First-principles data

| crystal | space group | case | method | remark | density of states within about 0.2 eV of the Fermi level [states/eV per atom] |
|---|---|---|---|---|---|
| S2 Ti1 | P-3m1, trigonal | freestanding sheet, 2L | r2SCAN+rVV10 | doubtful | 0.080 |
| rhombohedral Bi | R-3m, rhombohedral | (10-11) surface, t_film = 7.4 Å | GGA-PBE | - | 0.198 |
| TiTaSi4 | Pmma | (100) surface, 5.3 Å film | DFT-LDA | - | 0.414 |
| C49-TiSi2 | - | - | BLYP | - | 0.269 |